Simulation summary

Zn4SeSTe2 [P-42m] by PET-OMAD-S (machine-learned potential) => volume 24.2 Å³/atom
Ti2NbVO8 [Immm] by PBE => volume 10.9 Å³/atom